Computed values

At the ωB97M(2) with measured sublimation enthalpies level, the reaction MoO2I2(g) + 2/3 NH3(g) → Mo(s) + 1/3 N2(g) + O2(g) + 2 HI(g) (remark: the same calculation in ωB97M-V missed its lab check) shows a ΔH_298K for the reaction of 5.25 eV.

At the ωB97M(2) with measured sublimation enthalpies level, the reaction Ru(dmpd)2(g) + 7 HCHO(g) → Ru(s) + 7 C2H2(g) + 7 CO(g) + 11 H2(g) (dmpd: 2,4-dimethylpentadienyl) (remark: the same calculation in ωB97M-V missed its lab check) shows a ΔH_298K for the reaction of 16.01 eV.